Calculated properties

At the RPA@r2SCAN level, triclinic YSO in P1 (ordered Cm structure with 64% unlike-atom pairs) (remark: doubtful: it includes the strain energy of another functional's geometry) shows a total energy with respect to the Cm configuration with 82% unlike-atom pairs of 40.08 meV atom⁻¹.

At the WC level, triclinic NiAg₂Cu₂Ir₂ in P1 (ordered P1 structure with 46% unlike-atom pairs) (remark: doubtful: it includes the strain energy of another functional's geometry) shows a total energy with respect to the Cm configuration with 82% unlike-atom pairs of -103.5 meV atom⁻¹.